Calculated properties

When near-interfacial V_O defect containing 2 added F atoms, a-Al₂O₃ on a-InGaZnO₄ (z = 1.5 Å into amorphous InGaZnO₄, with z = 0 at interface 1) is calculated with DFT-r2SCAN (remark: one site in one model; a nearby site is lower; a lower state of another sort isn't counted; a lower structure may be missing; not checked against measurements), the passivation reaction energy (negative if exothermic) exchanging atoms with F2 molecules (Fermi level at mid-gap of amorphous InGaZnO4) is -6.42 eV and the passivation reaction energy (negative if exothermic) from 2 HF, releasing H2 (Fermi level at mid-gap of amorphous InGaZnO4) is -0.78 eV.
We ran HISS on missing O atom with F added, near the boundary of amorphous SiO₂ on amorphous InGaZnO₄ (z = 5.6 Å into amorphous SiO₂, with z = 0 at interface 1) (remark: one site in one model; not checked against measurements) and found that its passivation reaction energy (negative if exothermic) exchanging atoms with F2 molecules (Fermi level at mid-gap of amorphous InGaZnO4) is -4.24 eV and its passivation reaction energy (negative if exothermic) from HF, releasing 1/2 H2 (Fermi level at mid-gap of amorphous InGaZnO4) is -1.20 eV.
We ran HISS on missing O atom with F added, near the boundary of amorphous Al₂O₃ on amorphous InGaZn₄O₇ (z = 1.0 Å into amorphous InGaZn₄O₇, with z = 0 at interface 1) (remark: one site in one model; a lower structure may be missing; not checked against measurements) and found that its passivation reaction energy (negative if exothermic) exchanging atoms with F2 molecules (Fermi level at mid-gap of amorphous InGaZn4O7) is -3.73 eV and its passivation reaction energy (negative if exothermic) from HF, releasing 1/2 H2 (Fermi level at mid-gap of amorphous InGaZn4O7) is -0.69 eV.
When an O vacancy with added 2 F near the interface of amorphous Al2O3 on amorphous In3GaZn2O8 (0.4 Å into the amorphous Al2O3 from interface 2) is calculated with DFT-HSE06 (remark: one site in one model; a nearby site is lower; a lower state of another sort isn't counted; includes a wider rearrangement of the stack; a lower structure may be missing; not checked against measurements), the passivation reaction energy (negative if exothermic) exchanging atoms with F2 molecules (Fermi level at mid-gap of amorphous In3GaZn2O8) is -5.75 eV and the passivation reaction energy (negative if exothermic) from 2 HF, releasing H2 (Fermi level at mid-gap of amorphous In3GaZn2O8) is 0.06 eV.
When an O vacancy with added F near the interface of amorphous Al2O3 on bixbyite In2O3(001) (5.2 Å into the amorphous Al2O3 from interface 1) is calculated with HISS (remark: one site in one model; a nearby site is lower; a lower state of another sort isn't counted; a lower structure may be missing; includes a wider rearrangement of the stack; not checked against measurements), the passivation reaction energy (negative if exothermic) exchanging atoms with F2 molecules (Fermi level at mid-gap of bixbyite In2O3) is -5.82 eV and the passivation reaction energy (negative if exothermic) from HF, releasing 1/2 H2 (Fermi level at mid-gap of bixbyite In2O3) is -2.78 eV.
When a Ge dangling bond (backed by two Si and one Ge) with added F near the interface of SiO2 on relaxed Si0.25Ge0.75(001) (Si₀.₂₅Ge₀.₇₅ side of interface 1, d = 1.4 Å) is calculated with HISS (remark: one site in one model; the site was built around H, so may be tight; a lower structure may be missing; not checked against measurements), the passivation reaction energy (negative if exothermic) exchanging atoms with F2 molecules (Fermi level at mid-gap of Si0.25Ge0.75) is -4.02 eV and the passivation reaction energy (negative if exothermic) from HF, releasing 1/2 H2 (Fermi level at mid-gap of Si0.25Ge0.75) is -0.98 eV.
We ran DFT-HSE06 on a Ga dangling bond (backed by three N) with added F near the interface of SiO2 on the polar faces of Al0.25Ga0.75N (0.5 Å inside Al₀.₂₅Ga₀.₇₅N from interface 1, where its (0001) metal face meets SiO₂) (remark: one site in one model; the site was built around H, so may be tight; a lower structure may be missing; the passivant doesn't stay bonded at the defect; the defect moves or rebonds away from this site; not checked against measurements) and found that its passivation reaction energy (negative if exothermic) exchanging atoms with F2 molecules (Fermi level at mid-gap of Al0.25Ga0.75N) is -4.17 eV and its passivation reaction energy (negative if exothermic) from HF, releasing 1/2 H2 (Fermi level at mid-gap of Al0.25Ga0.75N) is -1.26 eV.
We ran DFT-r2SCAN on near-interfacial V_O defect containing 2 added F atoms, a-HfO₂ on a-In₂O₃ (z = 1.0 Å into amorphous HfO₂, with z = 0 at interface 1) (remark: one site in one model; a lower structure may be missing; not checked against measurements) and found that its passivation reaction energy (negative if exothermic) exchanging atoms with F2 molecules (Fermi level at mid-gap of amorphous In2O3) is -6.17 eV and its passivation reaction energy (negative if exothermic) from 2 HF, releasing H2 (Fermi level at mid-gap of amorphous In2O3) is -0.53 eV.
When a Si dangling bond (backed by three C) with added F near the interface of SiO2 on the polar faces of 4H-SiC (model 3) (0.7 Å into the 4H-SiC from interface 1, the Si face, (0001), of 4H-SiC against SiO2) is calculated with HISS (remark: one site in one model; the site was built around H, so may be tight; a lower structure may be missing; not checked against measurements), the passivation reaction energy (negative if exothermic) exchanging atoms with F2 molecules (Fermi level at mid-gap of 4H-SiC) is -5.95 eV and the passivation reaction energy (negative if exothermic) from HF, releasing 1/2 H2 (Fermi level at mid-gap of 4H-SiC) is -2.91 eV.
We ran HISS on an O vacancy with added F near the interface of HfO2/SiO2 on Si0.75Ge0.25(001) strained to Si (in a-SiO₂, 0.1 Å from Si₀.₇₅Ge₀.₂₅/SiO₂ interface 1 at the top Si₀.₇₅Ge₀.₂₅(001) surface) (remark: one site in one model; not checked against measurements) and found that its passivation reaction energy (negative if exothermic) exchanging atoms with F2 molecules (Fermi level at mid-gap of Si0.75Ge0.25) is -3.55 eV and its passivation reaction energy (negative if exothermic) from HF, releasing 1/2 H2 (Fermi level at mid-gap of Si0.75Ge0.25) is -0.51 eV.
We ran HISS on a Si dangling bond (backed by three Si) with added F near the interface of nitrided SiO2 on Si(001) (d_int = 1.4 Å (in Si, from interface #1)) (remark: one site in one model; the site was built around H, so may be tight; a lower structure may be missing; not checked against measurements) and found that its passivation reaction energy (negative if exothermic) exchanging atoms with F2 molecules (Fermi level at mid-gap of Si) is -5.05 eV and its passivation reaction energy (negative if exothermic) from HF, releasing 1/2 H2 (Fermi level at mid-gap of Si) is -2.01 eV.
We ran HISS on a Si dangling bond (backed by two N and one O) with added F near the interface of Si2N2O on Si(001) (z = 3.4 Å into amorphous Si₂N₂O, with z = 0 at interface 2) (remark: one site in one model; the site was built around H, so may be tight; a lower structure may be missing; not checked against measurements) and found that its passivation reaction energy (negative if exothermic) exchanging atoms with F2 molecules (Fermi level at mid-gap of Si) is -4.11 eV and its passivation reaction energy (negative if exothermic) from HF, releasing 1/2 H2 (Fermi level at mid-gap of Si) is -1.07 eV.